Computed values

[HSE06 ΔSCF on r2SCAN+rVV10 geometries] hydrogen-passivated Si(100)-2×1 surface with a single H on every dimer atom, surface Si atom (bonded to 3 Si, and to In of the adsorbate; level with the adsorbate-free surface's top heavy atom) beside the adsorbed product of the step Si-H* + InMe3 → Si-InMe2* + CH4, coverage 0.85 per nm² (remark: its lab check passed, but had no case like this; the product may have lower forms): core-level Si 2p3/2 binding energy (from the vacuum level of the adsorbate-free surface, calibrated to one measured line) = 103.79 eV, core-level Si 2p3/2 binding-energy shift (relative to the substrate's own line) = -0.12 eV